| Formula | Symmetry | Theory | Electron-phonon resistivity at 300 K [μΩ cm] |
|---|---|---|---|
| Na2CaSi4 | R-3m, No. 166 | DFT (r2SCAN) | 48 |
| monoclinic V6C5 | C2/m, No. 12 | DFT (r2SCAN) | 30 |
| CrV3N4 | P-6m2 | DFT (r2SCAN) | 13 |
| MoZnAl2 | I4/mmm, No. 139 | DFT (r2SCAN) | 14 |
| L10 PtHg | - | DFT (r2SCAN) | 5 |
| Ni3CuZn4 | I4/mmm, No. 139 | DFT (r2SCAN) | 5 |
| Y3Se2S | Immm | DFT (PBEsol) | 30 |
| Zr2B2N | R-3m, No. 166 | DFT (PBEsol) | 12 |
| ReRh3Be16Al4 | P-43m, No. 215 | DFT (r2SCAN) | 31 |